DFT results

Ta (Im$\bar{3}$m, No. 229), Co substituting for Ta at a ⟨100⟩ edge dislocation, Burgers vector b = ⟨100⟩, ξ = ⟨011⟩, glide on (011), linear defect density of 1 per 9.3 Å | GGA-PBEsol | bulk value of the shortest Co bond length: 2.76 Å | q_Löwdin(Co), bulk: 0.42 e
Co atom dissolved interstitially in amorphous Si$_{4}$O$_{5}$N$_{2}$, charge state -1, ground-state site in each structural model, averaged over models | r2SCAN meta-GGA (remark: this method missed its lab check; a learned potential made the glass) | nearest-neighbor distance of Co: 2.00 Å
single Co interstitial in amorphous SiOₓ, x = 1.5, charge state 0, ground-state site in each structural model, averaged over models | r2SCAN meta-GGA (remark: this method missed its lab check; the glass is a bond-switching model) | nearest-neighbor distance of Co: 2.13 Å